rev-vdW-DF2 gives PF3-precovered (1.7 nm⁻²), Si-terminated NiSi2(111) with adsorbed SiH3N(CH3)2 (slab cell with a surface area of 1.15 nm²) (remark: an adsorbed state may be short-lived) a nearest surface Si distance from adsorbate N of 2.05 Å, a C–N bond length in the adsorbate of 1.50 Å, a N–Si bond length in the adsorbate of 1.84 Å and a length of the longest Si-H bond within the adsorbed species of 1.49 Å.

rev-vdW-DF2 gives Me-amd adsorbed on Ru(10-15) precovered with 17.7 Si per nm² (1.35 nm² cell, Me-amd: N,N'-dimethylacetamidinate) (remark: the surface itself rearranges; the layer rearranges into a lower form than its reference; the layer is metastable) a nearest surface Si distance from adsorbate N of 1.84 Å, a length of the longest C-N bond within the adsorbed species of 1.47 Å and an intra-adsorbate C–C bond length of 1.50 Å.

rev-vdW-DF2 gives SiH3N(CH3)2 adsorbed on Si-terminated IrSi(011) (axes b < a < c) precovered with 2.5 CH2CHCH2 per nm² (slab cell with a surface area of 1.57 nm²) (remark: the layer rearranges into a higher form than its reference, and a lower one may exist; it may split as it lands) a nearest surface Si distance from adsorbate N of 2.03 Å, a length of the longest C-N bond within the adsorbed species of 1.50 Å, a N–Si bond length in the adsorbate of 1.83 Å and a length of the longest Si-H bond within the adsorbed species of 1.50 Å.